At the PET-OMAD-S (machine-learned potential) level, rhombohedral ordered PbS0.8Se0.2 (R-3m, #166) shows a c44 of 44.76 GPa, a Poisson's ratio (Voigt–Reuss–Hill average) of 0.297, a speed of sound (longitudinal, polycrystalline) of 3.284 km s⁻¹, a vt (polycrystal) of 1.766 km s⁻¹ and a θD from elastic constants of 197.5 K.
At the DFT-PBEsol level, Fe2CoPb (F-43m) shows a lowest optical phonon frequency at Γ (imaginary shown as negative) of 152.2 cm⁻¹.
At the DFT-r2SCAN level, tetragonal Rb2VF4 (I4/mmm, #139) ((001) in-plane biaxial strain of -0.5%) shows a net magnetization of 0.00 Bohr magnetons per atom.
According to MACE-MPA-0 (machine-learned potential), Ta3Rh5 (Cmmm) (+0.8% biaxial strain in the (001) plane) has a volume per atom of 15.6 Å³ per atom.
According to mTASK, RbPtO6I (P312) (remark: doubtful) has an electron effective mass m* of 1.87 mₑ.
According to DFT-r2SCAN, orthorhombic ordered ScAs0.75Sb0.25 (Cmmm, #65) has a bulk modulus B of 85 GPa.
At the DFT (LDA) level, tetragonal YSbV2O8 (I-4m2, #119) (remark: without LO-TO splitting) shows a highest-frequency Γ mode without LO–TO splitting of 905 cm⁻¹.
According to DFT-r2SCAN, GaAl2BN4 (I-42m) (-3% biaxial strain in the (001) plane) has a calculated direct band gap of 3.877 eV.